First-principles data

Crystal & Case & Method & Remark & Shift of the electron barrier (positive if the effective work function rises) [eV] \\
\hline
H_i in a supercell of m-HfO$_{2}$(010) between Pt(111) electrode slabs & separation of 1.7 Å from the electrode's top atomic plane facing interface 1, areal concentration 9.4×10¹³ cm⁻² & PBEsol & one site in one model; only its sign was checked against measurements & -0.04 \\
interstitial H in a stack of orthorhombic Hf0.5Zr0.5O2 between TiN(111) electrodes with 5.6 more O per nm² & separation of 2.5 Å from the electrode's top atomic plane facing interface 1, areal concentration 6.3×10¹³ cm⁻² & HSE06 & one site in one model; run without spin; only its sign was checked against measurements & 0.18 \\
O vacancy (V_O) in an MIM stack of amorphous SiO$_{2}$ with Pt(111) electrodes & d = 1.5 Å from the electrode's outermost plane, interface 1, 2 Pt + 1 Si coordination, 9.9×10¹³ cm^-2 & r2SCAN & one site in one model; includes a wider rearrangement of the stack; only its sign was checked against measurements & 0.07 \\
interstitial O in a stack of amorphous HfO2 and amorphous SiO2 between TiN(001) electrodes with 1.7 more O per nm² & 2.0 Å from the electrode's outer plane at interface 1 (with the amorphous HfO2), 8.6×10¹³ per cm² & HSE06 & one site in one model; the defect moves or rebonds away from this site; includes a wider rearrangement of the stack; only its sign was checked against measurements & 0.40 \\
a Ta vacancy in a stack of monoclinic HfO2(001) between TaN(001) electrodes & in the electrode's outer plane at interface 1, at a site bonded to 4 N + 1 O, 7.5×10¹³ per cm² & r2SCAN & one site in one model; includes another atom's leaving its site; another form of the defect shifts it differently; includes a wider rearrangement of the stack; only its sign was checked against measurements & -0.15 \\
Ti$_{3}$AlC(001)/m-HfO$_{2}$(001)/Ti$_{3}$AlC(001) stack with an interstitial F & separation of 2.0 Å from the electrode's top atomic plane facing interface 1, areal concentration 7.5×10¹³ cm⁻² & PBEsol & one site in one model; the oxide holds a little charge at the Fermi level; only its sign was checked against measurements & 0.02 \\
interstitial B in a stack of amorphous SiO2 between Ru(0001) electrodes with 1.1 more O per nm² & 1.4 Å from the electrode's outer plane at interface 1, 10.5×10¹³ per cm² & HSE06 & one site in one model; run without spin; only its sign was checked against measurements & -0.33 \\
an O vacancy in a stack of monoclinic ZrO2(010) between TiN(001) electrodes & 2.0 Å from the electrode's outer plane at interface 2, at a site bonded to 1 Ti + 2 Zr, 9.2×10¹³ per cm² & r2SCAN & one site in one model; includes a wider rearrangement of the stack; only its sign was checked against measurements & 0.10 \\